DFT results

Crystal  System  Functional  Remark  Result
clean (0001) surface of cobalt  S atom (in C2H5S; bonded to C, and to 3 Co of the surface) of the adsorbed product of the step EtSH → SEt* + H* (EtSH dissociates at a bond to H), surface coverage 1.19 nm⁻²  r²SCAN ΔSCF on r²SCAN+rVV10 geometries  not checked against measurements; the product may have lower forms  core-level S 2p3/2 binding-energy shift (relative to S bonded to H and C in gaseous EtSH, after adding the adsorbate-free surface's work function) -2.04 eV; initial-state part of the S 2p3/2 shift (relative to S bonded to H and C in gaseous EtSH, after adding the adsorbate-free surface's work function) 1.70 eV; final-state (screening) part of the S 2p3/2 shift (relative to S bonded to H and C in gaseous EtSH, after adding the adsorbate-free surface's work function) -3.74 eV
Mo(110)-(2×1)-O (θ = 1/2, 3-fold hollow sites)  S atom (in C2H5S; bonded to C, and to 3 Mo of the surface) of reacted EtSH (split into C2H5S (on Mo) and H (on Mo)), surface coverage 0.89 nm⁻²  RPBE ΔSCF on r²SCAN+rVV10 geometries  not checked against measurements; other products may be lower  core-level S 2p3/2 binding-energy shift (relative to S bonded to H and C in gaseous EtSH, after adding the adsorbate-free surface's work function) -1.95 eV
AlN(10-10) (clean surface)  S atom (in C2H5S; bonded to C, and to 2 Al of the surface) of reacted EtSH (split into C2H5S (on Al) and H (on N)), surface coverage 1.08 nm⁻²  r²SCAN ΔSCF on r²SCAN+rVV10 geometries  not checked against measurements; other products may be lower  S 2p3/2 core-level shift relative to S bonded to H and C in gas-phase ethanethiol -2.18 eV; initial-state part of the S 2p3/2 shift (relative to S bonded to H and C in gaseous EtSH) -0.06 eV; final-state (screening) part of the S 2p3/2 shift (relative to S bonded to H and C in gaseous EtSH) -2.12 eV
p(2×2) asymmetric-dimer reconstruction of clean Si(100)  S atom (bonded to 2 H, and to Si of the surface) of intact adsorbed H2S, surface coverage 0.85 nm⁻²  HSE06 ΔSCF on r²SCAN+rVV10 geometries  not checked against measurements; at best metastable, as a reacted form is lower  S 2p3/2 XPS peak shift in binding energy, referenced to S with 2 bonded H neighbours in H2S vapour -0.56 eV